First-principles data

Formula	Symmetry	Case	Theory	Remark	Result
WPdNi$_6$	P4/mmm, tetragonal	-	DFT-PBEsol	-	calculated VBM–CBM gap 0.0 eV
Hg$_4$ZnSeTe$_4$	R3m, rhombohedral	-0.5% uniaxial strain along [0001]	DFT-r2SCAN	-	avg. transverse strain ε$_T$ 0.155 %
Mn2HgS2Te	Imm2	-	vdW-DF	not the ground state	largest single-site spin moment (m$_{max}$) 4.450 μB
NbPt$_4$Se$_8$Te$_2$	P3m1, trigonal	+0.8% biaxial strain in the (0001) plane	r2SCAN+D3(BJ)	-	mean atomic volume 22 A^3/atom
CdVO$_3$	I4/mcm, tetragonal	-	MACE-MPA-0 (machine-learned potential)	without LO-TO splitting	maximum zone-center phonon frequency (no LO-TO splitting) 715 1/cm
Sr$_3$Ta$_2$O$_8$	R$\bar{3}$m, rhombohedral	+2% uniaxial strain along [1-100], other dimensions held	MACE-MPA-0 (machine-learned potential)	-	strain energy 1.613 meV atom⁻¹; longitudinal stress in uniaxial tension (+) or compression (−) 1.553 GPa
WV$_2$O$_6$	P4$_2$/mnm, tetragonal	-1.5% uniaxial strain along [100]	DFT-PBEsol	-	magnetic moment 0.4 μ_B/atom
YSc$_4$GaN$_6$	P3m1, trigonal	-	DFT-PBEsol	-	elastic modulus C$_{33}$ 411.6 GPa; elastic modulus C$_{44}$ 110.5 GPa; Poisson's ratio (Hill) 0.250; longitudinal wave speed c$_L$ in a polycrystal 8.456 km/s; aggregate shear-wave velocity V$_S$ 4.884 km/s; elastic Debye temperature θ$_D$ 718.2 K
TaCo$_2$B	P2$_1$/c, monoclinic	-	DFT (LDA)	doubtful: it includes the strain energy of another functional's geometry	formation energy from the elements -0.6 eV/atom
CrCo$_2$Sn	Fm$\bar{3}$m, cubic	-	MACE-MPA-0 (machine-learned potential)	-	longitudinal wave speed c$_L$ in a polycrystal 5.062 km/s; aggregate shear-wave velocity V$_S$ 2.490 km/s; elastic Debye temperature θ$_D$ 351.0 K
TiCrIrZn	F$\bar{4}$3m, cubic	-3% uniaxial strain along [001]	WC	-	magnetic moment 0.7 μ_B/atom
palladium diselenide (PdSe$_2$)	C2/m, monoclinic	-	PBEsol+DMFT	-	long-time d-shell moment in the paramagnet (maximum over sites) 0.042 μB; highest instantaneous on-site magnetic moment of the d electrons 0.946 μB; QP mass enhancement 1.034
Sb$_2$InSn	P4/mmm, tetragonal	-	r2SCAN-L	doubtful: the k-mesh, or the interpolation on it, may be too coarse	D(E) averaged from about 0.2 eV below to about 0.2 eV above E$_F$ 0.552 states/eV per atom; Fermi-surface average of v$_F$ 7.707 10⁵ m/s
Hf2PdAs4	P-4m2	+0.75% shear strain between [110] and [001]	DFT-r2SCAN	-	mean nearest-neighbour (NN) spacing 2.612 angstrom; minimum first-shell distance around Pd 2.465 angstrom; maximum first-shell bond length around palladium 2.469 angstrom
LiCa$_2$AgCl$_6$	R3, rhombohedral	-1% biaxial strain in the (0001) plane	optPBE-vdW	-	strain energy 0.806 meV atom⁻¹; average in-plane normal stress (+ tensile, − compressive) -0.411 GPa
Ru$_2$SiGe	P2$_1$, monoclinic	-	DFT-PBEsol	-	G$_{VRH}$ 98.17 GPa; VRH Young's modulus 255.1 GPa; Poisson's ratio (Hill) 0.299; longitudinal wave speed c$_L$ in a polycrystal 6.063 km/s; aggregate shear-wave velocity V$_S$ 3.246 km/s
Mn$_2$BiSb$_3$	Fmm2, orthorhombic	-	DFT-PBEsol	-	mean atomic volume 21 A^3/atom
LaVS$_4$	I4$_1$/a, tetragonal	-	DFT-HSE06	-	calculated minimum direct band gap 1.640 eV
Zn$_4$In$_2$AsPN$_8$	Pm, monoclinic	-	DFT-HSE06	-	calculated minimum direct band gap 2.640 eV
Pb3Sn3S4Se2	P3m1	-	CAM-B3LYP	doubtful: it relaxed to a cell whose proportions differ from the given one's by over 8%	calculated minimum direct band gap 3.367 eV
Hf$_5$Bi$_4$	I4/m, tetragonal	-	BEEF-vdW	-	mean atomic volume 26 A^3/atom
Ca$_2$ScO$_3$F	P4/nmm, tetragonal	-	DFT-HSE06	-	mean atomic volume 14 A^3/atom
Nb$_4$Ir$_3$Pt	P2/m, monoclinic	at 5 GPa	DFT-r2SCAN	-	cell length a 4.827 angstrom; lattice parameter b 2.827 angstrom; lattice constant c 9.342 angstrom; crystallographic density D$_x$ 15.18 g/cc; mean nearest-neighbour (NN) spacing 2.778 angstrom; minimum first-shell distance around Pt 2.797 angstrom
Ge$_3$SeTe$_2$	Immm, orthorhombic	-	PET-OMAD-S (machine-learned potential)	-	lowest zone-center optical phonon frequency (negative if imaginary) -99.14 1/cm